Formula	Symmetry	System	Method	Magnetization M [Bohr magnetons per atom]
Zr5RuFe4	P4/mmm	(101) surface, 6.2 Å film	DFT (r2SCAN)	0.55
Co2PtNi2	-	(001)-oriented film, approximately 8 Å in thickness, {110}-oriented in the parent tetragonal frame, iron in place of the outermost cobalt	DFT (r2SCAN)	1.42
bcc Fe(110) surface	-	9.9-Å-thick slab	DFT (LDA)	2.11
monoclinic Mo2VSe5Te	Cm	-	DFT (LDA)	0.06